DFT results

1. NiHf₂C in Cmcm, (001) surface, 8.4 Å thick film: r2SCAN E_surf 2.68 J m⁻²
2. Sr4Ag in I4/m, (001) surface, 6.0 Å film: r2SCAN+D3(BJ) E_surf 0.57 J m⁻²
3. MgCa₂Sr₂ in I4/mmm, (110) surface, 8.8 Å thick film: HSE06 (remark: doubtful: it includes the strain energy of another functional's geometry) E_surf 0.44 J m⁻²
4. GaKSe₂ in C2/c, (001) surface, 10.7 Å thick film: HSE06 E_surf 0.30 J m⁻²
5. Ni₅Mn in Cmmm, (010) surface, 10.5 Å thick film: PBEsol E_surf 2.66 J m⁻²
6. PdV₄ in Fmmm, (100) surface, 10.7 Å thick film: WC (remark: doubtful: it includes the strain energy of another functional's geometry) E_surf 2.71 J m⁻²
7. In₂Ti₆N in P-3m1, (10-10) surface, 20.4 Å thick film: LDA (remark: doubtful: it includes the strain energy of another functional's geometry) E_surf 1.90 J m⁻²
8. Ta7Fe6 in R-3m, (10-11) surface, 4.2 Å film: MACE-MPA-0 (machine-learned potential) E_surf 2.79 J m⁻²
9. Nb₅S₄ in I4/m, (101) surface, 9.3 Å thick film: PET-MAD-S 1.6 (machine-learned potential) E_surf 1.51 J m⁻²
10. Al₃Cu₂PtZr₃ in P-62m, (10-10) surface, 17.0 Å thick film: r2SCAN E_surf 2.22 J m⁻²
11. ReB2-type RuB2 in P63/mmc, (10-10) surface, 7.5 Å film: WC (remark: doubtful: it includes the strain energy of another functional's geometry) E_surf 2.68 J m⁻²
12. Sr4Mg3Al in P4/mmm, (110) surface, 5.7 Å film: r2SCAN E_surf 0.51 J m⁻²
13. Co₄TaTi₅ in P4/mmm, (110) surface, 4.2 Å thick film: PBEsol E_surf 2.06 J m⁻²
14. RhZnYGe₂ in I-4m2, (100) surface, 4.0 Å thick film: rMS-RPBEl (remark: doubtful: it includes the strain energy of another functional's geometry) E_surf 1.23 J m⁻²
15. TiBaS₄ in C2/c, (001) surface, 11.1 Å thick film: r2SCAN E_surf 0.29 J m⁻²
16. Pd₆Ca₂Ge₃ in P-62m, (10-10) surface, 18.9 Å thick film: HSE06 (remark: doubtful: it includes the strain energy of another functional's geometry) E_surf 1.00 J m⁻²
17. SnRh₂ in Pnma, (001) surface, 8.0 Å thick film: SOGGA (remark: doubtful: it includes the strain energy of another functional's geometry) E_surf 1.97 J m⁻²
18. SnZr₂La in Cmcm, (001) surface, 4.4 Å thick film: HISS (remark: doubtful: it includes the strain energy of another functional's geometry) E_surf 1.38 J m⁻²
19. NiMoB₂ in P2₁/m, (010) surface, 6.0 Å thick film: HSE06 (remark: doubtful: it includes the strain energy of another functional's geometry) E_surf 3.38 J m⁻²
20. FeRuSrO₆ in P312, (11-20) surface, 7.6 Å thick film: r2SCAN+rVV10 E_surf 0.87 J m⁻²
21. InAgAu₂Co in P3m1, (11-20) surface, 8.7 Å thick film: PBEsol (remark: doubtful: the cells may differ in a second way, such as a distortion that only some of them made, so their differences needn't come from the stated change) E_surf 1.10 J m⁻²
22. Zn3S2Te in P3m1, (11-20) surface, 4.0 Å film: PET-OMAD-S+D3(BJ) (machine-learned potential) E_surf 0.52 J m⁻²
23. Co₄LaCaP₄ in P4/mmm, (101) surface, 3.5 Å thick film: HSE06 (remark: doubtful: it includes the strain energy of another functional's geometry) E_surf 1.09 J m⁻²
24. GaInS₂ in P2₁/m, (010) surface, 9.2 Å thick film: PET-OMAD-S (machine-learned potential) E_surf 0.30 J m⁻²
25. SnInPt₂Ba in P2₁/m, (010) surface, 7.0 Å thick film: SevenNet-0 (machine-learned potential) E_surf 0.55 J m⁻²
26. PdNb₈ in Fmmm, (001) surface, 13.7 Å thick film: HSE06 (remark: doubtful: it includes the strain energy of another functional's geometry) E_surf 2.67 J m⁻²
27. Sn₂Zn₂Sr in P2₁/m, (010) surface, 4.5 Å thick film: HSE06 (remark: doubtful: it includes the strain energy of another functional's geometry) E_surf 0.62 J m⁻²
28. Cr in Pm-3n, (001) surface, 10.7 Å film: vdW-DF3-opt2 (remark: doubtful: it includes the strain energy of another functional's geometry) E_surf 3.81 J m⁻²; vs expt.: Cr (phase not stated): mean surface energy 2.3 J/m² (at melting point)
29. AlHf₂Si₂ in Immm, (100) surface, 7.7 Å thick film: PET-OMat-S (machine-learned potential) E_surf 1.67 J m⁻²
30. RhRu₃ in Imm2, (100) surface, 8.1 Å thick film: PBEsol E_surf 3.67 J m⁻²
31. Sc₂Fe₂CSn₂ in C2/m, (010) surface, 5.1 Å thick film: r2SCAN E_surf 1.53 J m⁻²
32. Cu₅Ag in Amm2, (110) surface, 6.7 Å thick film: AM05 (remark: doubtful: it includes the strain energy of another functional's geometry) E_surf 1.87 J m⁻²